First-principles data

compound  space group  case  functional  remark  result
gas-phase oxidative addition WCp2 + PH3 → WH(PH2)Cp2  -  -  ωB97M-V//ωB97X-D3(BJ)  this method missed its lab check on transition metals' reaction enthalpies; strong spin-orbit coupling is left out  H(products) − H(reactants) at 298 K -161.0 kJ mol⁻¹; reaction Gibbs energy ΔrG at 100 °C and 1 bar -99.7 kJ mol⁻¹; reaction Gibbs energy ΔrG at 200 °C and 1 bar -83.5 kJ mol⁻¹; reaction Gibbs energy ΔrG at 300 °C and 1 bar -67.6 kJ mol⁻¹; reaction Gibbs energy ΔrG at 400 °C and 1 bar -51.9 kJ mol⁻¹
alpha-Al2O3  R-3c  Cl on O's site next to Ge on Al's site, charge -1, spin 1/2, about C1 symmetry, nucleus: O with 3 Al at 1.78 to 1.88 Å, 2.84 Å from the atom with the most spin  HSE06 hybrid DFT  -  Np↑ − Np↓ in the atom's PAW sphere 0.016 electrons
(101̄0)-oriented LaCl₃ surface  -  reaction La* + 3 Cl* + 2 Hacnac(g) → La vacancy + LaCl(acnac)2(g) + 2 HCl(g) (acnac = 4-iminopent-2-en-2-olate) at a top La atom (originally bonded to 8 Cl), 1.96 nm² cell  ωB97M-V//r²SCAN+rVV10  r2SCAN+rVV10 missed its lab check on which materials etch  overall reaction energy, normalized per atom removed 5.17 eV
isolated Na adatom on clean Ta-terminated θ-TaN(0001)  -  -  RPBE  the same calculation in r2SCAN+rVV10 missed its lab check on metal adatoms  ΔE_ads from the free atom (negative = exothermic) -2.144 eV
orthorhombic (Pca2_1) Hf₀.₅Zr₀.₅O₂(001) ferroelectric capacitor with Ta-terminated TaN(111) electrodes at zero bias  -  8 cation planes thick, ordered alloy, rock-salt TaN strained to fit the film, abrupt single-domain model, polarization counted from cubic fluorite, with 1/2 O removed for each outermost cation at its top interface, at the bottom electrode  TASK on r²SCAN+rVV10 geometries  the same calculation in r2SCAN+rVV10 missed its lab check; an electrode reconstructed; includes any change in the interface's bonding  change in electron barrier height on polarisation reversal (pointing away from the electrode minus towards it) -0.96 eV
Al(N(CH3)2)2(acac) adsorbed on Al/Ru-terminated RuAl(110)  -  acac: acetylacetonate  RPBE//rev-vdW-DF2  the same calculation in rev-vdW-DF2 missed its lab check  adsorption energy (negative values indicate binding) 0.15 eV; reaction energy of formation from solid aluminum and the gases CH₄, H₂O, NH₃ and H₂ 9.02 eV
zinc telluride  -  interstitial Fe  r²SCAN+rVV10  the guest may have taken a host atom's site  Q_Bader(Fe), q = 0 0.38 e; Q_Bader(Fe), q = -1 0.40 e
Re ad-cluster of 6 atoms on a freestanding MoS₂ sheet one layer thick, lacking one in 16 of its top S atoms  -  lowest heaped or upright form  r²SCAN+rVV10  -  smallest Re-Re separation within the cluster 2.40 Å; shortest adsorbate–S(surface) distance 2.41 Å; Bader charge transfer from the cluster to the support (positive when the cluster loses electrons) 1.25 e; ms of the cluster (Hirshfeld, net) 0.0 Bohr magnetons; metal–support adhesion energy of the whole cluster, with the free cluster held in its adsorbed shape (positive if bound) 8.57 eV
(0001)-oriented wurtzite AlN between short-circuited (110)-oriented WSi₂ electrodes  -  8 cation planes thick, tetragonal WSi2 strained to fit the film, abrupt single-domain model, polarized from bottom to top, with one N vacancy in the outermost layer at the top interface, one per 75 Å², neutral cell  LDA on r²SCAN+rVV10 geometries  not checked against measurements; an electrode reconstructed  uncorrected vacancy formation energy referenced to N₂ at 0 K 3.64 eV
a-In-Zn-O (cation ratio In:Zn = 1:2)  -  Zn atom (bonded to 4 O; 2.37 Å from the defect) at interstitial H (charge -1; as a hydroxyl; nearest metals Zn at 2.4 Å, In at 2.5 Å, Zn at 2.6 Å, In at 2.7 Å and Zn at 2.7 Å)  r2SCAN meta-GGA  such values missed their lab check; a learned potential made the glass; it may ionize in a larger cell; metals trap two of the electrons, and in HSE06 such forms are almost never as stable as charge +1  ⁶⁷Zn quadrupole coupling C_Q (eQV_zz/h) -12.1 MHz; quadrupolar asymmetry parameter ηQ 0.50
monoclinic HfO2  P21/c  F on O's site next to Zr on Hf's site, charge 0, spin 1/2, on the O site with 3 Hf at a mean 2.08 Å, about C1 symmetry, nucleus: O with 3 Hf at 2.12 to 2.25 Å and 1 Zr at 2.24 Å, 2.24 Å from the atom with the most spin  PBEsol on HSE06 geometries  -  ¹⁷O Fermi contact term 1.90 MHz; anisotropic ¹⁷O hyperfine coupling constant b (A∥ = a + 2b) -5.55 MHz; ¹⁷O CQ -0.58 MHz; Voronoi spin population of the atom 0.067 electrons
SiO2 on Si0.75Ge0.25(001) strained to Si  -  Si dangling bond (backed by two Si and one Ge, a centre of the Pb family) with added F near the interface, 0.9 Å into the Si0.75Ge0.25 from interface 1  HISS  one site in one model; the site was built around H, so may be tight; a lower structure may be missing; not checked against measurements  energy released on binding a free F atom, with the defect in charge state 0 both before and after 5.74 eV; binding energy of F in the p-type limit (EF at the Si₀.₇₅Ge₀.₂₅ VBM, free-atom reference, positive if bound) 5.74 eV; F removal energy referenced to the free atom at EF = (Ec + Ev)/2 of Si₀.₇₅Ge₀.₂₅ (positive if bound) 5.74 eV; BE w.r.t. free F atom (positive = bound, EF at Si₀.₇₅Ge₀.₂₅ CB edge) 5.45 eV
reaction C₂H₅* + O* → CH₃CH* + OH* on the Ir(100) surface  -  -  RPBE//rev-vdW-DF2  -  activation barrier with respect to the separately adsorbed reactants 0.73 eV
InGaZnO4 (R3m) with Sn on 4% of the Zn sites (4.9×10²⁰ cm⁻³)  -  crystal with Ga and Zn in separate layers, periodic array of neutral dopants, at the undoped r2SCAN lattice, no spin-orbit coupling  LAK on r²SCAN geometries  the same calculation in HSE06 missed its lab check  calculated Eg(doped) − Eg(undoped), taken between host-like band edges -0.080 eV
reaction Rh(acac)3(g) + SiHCl3(g) + 5/2 H2(g) → RhSi(s) + 3 CH3CCH(g) + 3 CH2CO(g) + 3 HCl(g) + 3 H2O(g)  -  acac: acetylacetonate  r²SCAN+rVV10//rev-vdW-DF2  this method missed its lab check, putting depositions too far uphill  ZPE-uncorrected reaction energy (electronic energies only) 10.82 eV; reaction Gibbs energy at 200 °C with all gaseous species at partial pressures of 1 bar 4.06 eV; reaction Gibbs energy at 300 °C with all gaseous species at partial pressures of 1 bar 2.76 eV; reaction Gibbs energy at 400 °C with all gaseous species at partial pressures of 1 bar 1.47 eV
bare Ag(111)  -  reaction TiCl4 → TiCl3* + Cl* (dissociative adsorption), 1.15 nm² cell  r²SCAN+rVV10  not checked against measurements  adsorption energy of the reactant before it reacts (negative values mean binding) -0.89 eV; energy of reaction, from isolated reactants to product -0.57 eV